Computed values

compound; symmetry; system; method; remark; result
3C-SiC; F-43m; Zn on Si's site, in its lowest form at each charge; HSE06; "it may have changed its form; not checked against measurements"; (0/-1) charge transition level above the VBM at +1% strain under uniaxial stress along [110], most favorable defect orientation 0.803 eV
diamond cubic silicon; No. 227; Ag_Si, in its lowest form at each charge; HSE06; "the spin is unsure; it may have changed its form"; (0/-1) charge transition level above the VBM at +1% strain under uniaxial stress along [110], most favorable defect orientation 0.627 eV
carbon (C); No. 227; In_C, in its lowest form at each charge; HSE06; it may have changed its form; (+1/0) charge transition level above the VBM at +1% strain under uniaxial stress along [110], most favorable defect orientation 0.679 eV